Computed values

With HSE06, we obtain for the YbPdBi(110) surface [F-43m, #216] (4.7 Å thick) (remark: doubtful: it includes the strain energy of another functional's geometry) a surface energy of 0.7 J/m2.
Calculations on the Ag2In2Sn(101) surface [P4/mbm, #127] (9.1 Å thick) with PBEsol yield a surface energy of 0.5 J/m2.
With LDA, we obtain for the Ti6AuGa5(001) surface [Immm, #71] (11.8 Å thick) (remark: doubtful: it includes the strain energy of another functional's geometry) a surface energy of 1.9 J/m2.
Calculations on the (100) surface of Y2Sc2CSn2 [I4/mmm] (11.2 Å film) with MACE-MPA-0 (machine-learned potential) yield a surface energy of 1.2 J/m2.
With HSE06, we obtain for the (100) surface of Ag2ClBr [Fmm2] (16.8 Å film) a surface energy of 0.1 J/m2.
With HSE06, we obtain for the TaPt(101) surface [P4/mmm, #123] (18.4 Å thick) (remark: doubtful: it includes the strain energy of another functional's geometry) a surface energy of 2.5 J/m2.
With PET-OMat-S (machine-learned potential), we obtain for the Y4Ru3Ni(100) surface [I4/mmm, #139] (11.9 Å thick) a surface energy of 1.4 J/m2.
Calculations on the Zr2N2O(101) surface [I4/mmm, #139] (7.5 Å thick) with r²SCAN+D3(BJ)-ATM+SOC (remark: doubtful: it includes the strain energy of another functional's geometry) yield a surface energy of 1.1 J/m2.
With r²SCAN+SOC, we obtain for the ordered Cd0.8Zn0.2Se0.4Te0.6(010) surface [Imm2, #44] (8.8 Å thick) (remark: doubtful: it includes the strain energy of another functional's geometry) a surface energy of 0.3 J/m2.
Calculations on the Zr3IrNi2Zn3(10-10) surface [P-62m, #189] (12.2 Å thick) with r2SCAN yield a surface energy of 2.1 J/m2.
Calculations on the (110) surface of AuAgIn [I4mm] (7.6 Å film) with PBEsol yield a surface energy of 0.6 J/m2.
As measured, Ga (Cmce) has a mean surface energy of 0.767 J/m² (283 to 293 K). With HSE06, we obtain for the Ga-III(100) surface [I4/mmm, #139] (11.2 Å thick) (remark: doubtful: it includes the strain energy of another functional's geometry) a surface energy of 0.5 J/m2.
With HSE06, we obtain for the AgAlSe2(101) surface [P42/m, #84] (4.3 Å thick) a surface energy of 0.3 J/m2.
Calculations on the (001) surface of FeZn2 [I41/amd] (21.8 Å film) with BEEF-vdW (remark: doubtful: it includes the strain energy of another functional's geometry) yield a surface energy of 1.6 J/m2.
Calculations on the CaMg5Sn6(010) surface [C2/m, #12] (21.5 Å thick) with HSE06 (remark: doubtful: it includes the strain energy of another functional's geometry) yield a surface energy of 0.5 J/m2.
With r²SCAN+SOC, we obtain for the (110) surface of VMo8 [I4/mmm] (13.2 Å film) a surface energy of 3.0 J/m2.